First-principles data

an O vacancy near the interface of Al2O3 on Ga-terminated GaAs(001), 1.3 Å into the amorphous Al2O3 from interface 2, the lower cation-terminated (001) face of GaAs against Al2O3, at a site bonded to 2 Al + 1 Ga; HSE06 (remark: one site in one model; not converged with the cell's size; a lower structure may be missing; this method missed its lab check); E<sub>t</sub> − E<sub>v</sub> (+2/+1), GaAs 0.67 eV; E<sub>c</sub> − E(+2/+1), GaAs 0.57 eV; +2/+1 trap level above the valence band edge of amorphous Al<sub>2</sub>O<sub>3</sub> 3.43 eV; conduction band minimum of amorphous Al<sub>2</sub>O<sub>3</sub> minus the (+2/+1) charge transition level 2.01 eV